{"formula": "NaPaTe2", "sg": "R-3m", "xc": "r2SCAN+rVV10", "unsigned on-site spin magnetic moment (Pa, w/ SOC) [μ_B]": 1.36}
{"formula": "MnAsTe4", "sg": "#10", "xc": "r2SCAN+rVV10", "unsigned on-site spin magnetic moment (Mn, w/ SOC) [μ_B]": 3.45, "unsigned on-site spin magnetic moment (Te, w/ SOC) [μ_B]": 0.14, "net spin moment with SOC [μB per formula unit]": 2.66}
{"formula": "La6CoBi2", "sg": "Amm2", "xc": "r2SCAN+rVV10", "unsigned on-site spin magnetic moment (Co, w/ SOC) [μ_B]": 1.15, "net spin moment with SOC [μB per formula unit]": 1.37}
{"formula": "ReTl2KCl8", "sg": "#10", "xc": "r2SCAN+rVV10", "unsigned on-site spin magnetic moment (Re, w/ SOC) [μ_B]": 1.35, "net spin moment with SOC [μB per formula unit]": 1.95}
{"formula": "CrPb2CsBr8", "sg": "#2", "xc": "r2SCAN+U+rVV10", "unsigned on-site spin magnetic moment (Cr, w/ SOC) [μ_B]": 2.90}
{"formula": "NpFe2Ba3O9", "sg": "#164", "xc": "r2SCAN+U", "unsigned on-site spin magnetic moment (Fe, w/ SOC) [μ_B]": 3.87, "unsigned on-site spin magnetic moment (Np, w/ SOC) [μ_B]": 1.13}
{"formula": "Mo3Np2Si4", "sg": "#14", "xc": "DFT-r2SCAN", "unsigned on-site spin magnetic moment (Np, w/ SOC) [μ_B]": 3.18, "net spin moment with SOC [μB per formula unit]": 6.45}
{"formula": "AmRb2P4O12", "sg": "#82", "xc": "DFT-r2SCAN", "unsigned on-site spin magnetic moment (Am, w/ SOC) [μ_B]": 6.19, "net spin moment with SOC [μB per formula unit]": 6.87}
{"formula": "UAg3Ba2S6", "sg": "#12", "xc": "r2SCAN+rVV10", "unsigned on-site spin magnetic moment (U, w/ SOC) [μ_B]": 1.09}
{"formula": "PuMnKSe3", "sg": "#63", "xc": "r2SCAN+rVV10", "unsigned on-site spin magnetic moment (Mn, w/ SOC) [μ_B]": 4.11, "unsigned on-site spin magnetic moment (Pu, w/ SOC) [μ_B]": 4.64}
{"formula": "CuNiAuO4", "sg": "Imma", "xc": "r2SCAN+U", "unsigned on-site spin magnetic moment (Ni, w/ SOC) [μ_B]": 1.65, "net spin moment with SOC [μB per formula unit]": 1.97}
{"formula": "AuPd4Ni", "sg": "#47", "xc": "DFT-r2SCAN", "unsigned on-site spin magnetic moment (Ni, w/ SOC) [μ_B]": 1.20, "net spin moment with SOC [μB per formula unit]": 1.89}
{"formula": "MnTeO4", "sg": "#13", "xc": "r2SCAN+U", "unsigned on-site spin magnetic moment (Mn, w/ SOC) [μ_B]": 4.17}
{"formula": "NpMnRbO6", "sg": "#149", "xc": "DFT-r2SCAN", "unsigned on-site spin magnetic moment (Mn, w/ SOC) [μ_B]": 2.42}
{"formula": "NpNaCs2F6", "sg": "#225", "xc": "r2SCAN+U", "unsigned on-site spin magnetic moment (Np, w/ SOC) [μ_B]": 3.30, "net spin moment with SOC [μB per formula unit]": 3.88}
{"formula": "PuLi2F8", "sg": "#139", "xc": "r2SCAN+U", "unsigned on-site spin magnetic moment (Pu, w/ SOC) [μ_B]": 1.93, "net spin moment with SOC [μB per formula unit]": 1.92}
{"formula": "NiSbO2", "sg": "#166", "xc": "r2SCAN+U", "unsigned on-site spin magnetic moment (Ni, w/ SOC) [μ_B]": 1.67}
{"formula": "MnZn4Te5", "sg": "#156", "xc": "r2SCAN+rVV10", "unsigned on-site spin magnetic moment (Mn, w/ SOC) [μ_B]": 4.30}
{"formula": "WMgF6", "sg": "#148", "xc": "r2SCAN+U", "unsigned on-site spin magnetic moment (W, w/ SOC) [μ_B]": 0.93, "net spin moment with SOC [μB per formula unit]": 1.93}
{"formula": "FeFr2Te2", "sg": "#72", "xc": "r2SCAN+rVV10", "unsigned on-site spin magnetic moment (Fe, w/ SOC) [μ_B]": 3.39}
{"formula": "TcPaH5", "sg": "#71", "xc": "DFT-r2SCAN", "unsigned on-site spin magnetic moment (Pa, w/ SOC) [μ_B]": 0.25}
{"formula": "Ru3AmBa4O12", "sg": "#12", "xc": "DFT-r2SCAN", "unsigned on-site spin magnetic moment (Am, w/ SOC) [μ_B]": 4.54}
{"formula": "Ta2PuRb2O7", "sg": "#139", "xc": "DFT-r2SCAN", "unsigned on-site spin magnetic moment (Pu, w/ SOC) [μ_B]": 4.80, "net spin moment with SOC [μB per formula unit]": 5.14}
{"formula": "UOCl2", "sg": "#55", "xc": "r2SCAN+U", "unsigned on-site spin magnetic moment (U, w/ SOC) [μ_B]": 1.58, "net spin moment with SOC [μB per formula unit]": 1.90}